Computed values

Formula & Space group & Case & Method & VBM depth below vacuum [eV] \\
\hline
KTlO2 & R-3m & (11-20) surface, 3.4 Å film & PBEsol & 4.57 \\
TeSe & P212121 & (001) surface, 16.8 Å film & LDA & 4.83 \\